Simulation summary

| formula | space group | system | functional | remark | result |
|---|---|---|---|---|---|
| orthorhombic NbLi3S2Se2 | Cmm2 | under biaxial strain of -1.6% in the (100) plane | PBEsol+DMFT | - | largest persistent d-electron local moment in the paramagnet 0.044 μ_B; largest equal-time local magnetic moment of any d shell 1.662 μ_B |
| cubic Rh | Fm-3m | under uniaxial strain of +1.2% in the [111] direction | r²SCAN | - | DOS within ~0.2 eV of E_F 1.282 states/eV per atom; mean Fermi velocity ⟨v_F⟩ 6.218 10⁵ m/s; energy relative to the unstrained structure 3.067 meV per atom; uniaxial tensile stress (negative in compression) 5.749 GPa |
| triclinic C9H9ClN2O2 | P-1 | - | r2SCAN+D3(BJ) | - | first-shell Cl bond distance (max.) 1.747 angstrom |
| monoclinic Ge2ZnO3 | P2_1/m | - | LAK | - | computed E_g (direct) 1.003 eV |
| orthorhombic Be2Cd3Se5 | Imm2 | - | GGA-PBEsol | - | v_t (polycrystal) 2.097 km/s; θ_D from elastic constants 245.8 K |
| orthorhombic SO2Cl2 | Fdd2 | 2 GPa | r2SCAN+rVV10 | doubtful | hole effective mass (harmonic mean over directions) 4.912 m₀ |
| cubic CoIrScSi | F-43m | - | r²SCAN | - | ρ 9.758 g/cm^3; mean distance to the closest neighbouring atom 2.617 angstrom; lattice parameter a 6.043 angstrom; Si-site bond length averaged over the 8 nearest neighbours 2.617 angstrom |
| trigonal Al2GaSb3 | P3m1 | P3m1 configuration, 17% heteroatomic pairs | MS-B86bl | doubtful: the differences between the cells may be largely numerical noise or rounding | energy relative to the P63mc ordering -0.704 meV per atom |
| Ta2O5 | C2/m | -0.75% biaxial strain in the (010) plane | SevenNet-l3i5 (machine-learned potential) | - | energy relative to the unstrained structure 0.808 meV per atom; average of the two in-plane principal stresses (tension taken as positive) -0.927 GPa |
| trigonal Lu2Ge2O5 | P-3m1 | - | LDA | - | computed E_g (direct) 0.765 eV |
| hexagonal Au2Lu | P6/mmm | under uniaxial strain of +2.4% in the [0001] direction | WC | - | DOS within ~0.2 eV of E_F 0.601 states/eV per atom; mean Fermi velocity ⟨v_F⟩ 5.993 10⁵ m/s; uniaxial tensile stress (negative in compression) 2.583 GPa |
| FeRuPtAu5 | Pmm2 | - | GGA-PBEsol | - | DOS within ~0.2 eV of E_F 0.711 states/eV per atom; spin polarization near E_F 0.30 %; VRH shear modulus G 41.90 GPa; E_Hill 117.3 GPa; maximum local spin moment 3.050 μ_B; Poisson's ratio (Voigt–Reuss–Hill average) 0.400 |